Simulation summary

Within r2SCAN meta-GGA, Ge on Y's site next to Si on Y's site in cubic Y2O3 (Ia-3) (charge -2, C1 symmetry, atom: the defect's Si, with 3 O and 1 Ge as neighbours) is found to have an on-site force constant (stiffest axis, with all other atoms held) of 37.7 eV/Å², an on-site force constant (middle axis, with all other atoms held) of 30.3 eV/Å² and an on-site force constant (softest axis, with all other atoms held) of 20.1 eV/Å².
Within r2SCAN meta-GGA, a nearest-neighbor C(O)–Y(Zr) pair in ordered Hf0.5Zr0.5O2 (No. 7) (polar orthorhombic phase, Hf and Zr in alternate (001) planes, charge +2, at a 4-fold site of O, C1 symmetry, atom: the defect's C, with 2 O, 1 Hf and 2 Zr as neighbours) is found to have an on-site force constant (stiffest axis, with all other atoms held) of 33.1 eV/Å², an on-site force constant (middle axis, with all other atoms held) of 29.9 eV/Å² and an on-site force constant (softest axis, with all other atoms held) of 10.8 eV/Å².
Within r2SCAN meta-GGA, a nearest-neighbor N(P)–H(i) pair in InP (charge +1, C3v symmetry, atom: the defect's H, with 1 N as neighbours) is found to have an on-site force constant (stiffest axis, with all other atoms held) of 38.5 eV/Å², an on-site force constant (middle axis, with all other atoms held) of 2.24 eV/Å², an on-site force constant (softest axis, with all other atoms held) of 2.23 eV/Å² and a harmonic zero-point energy with H less that with D of 84 meV.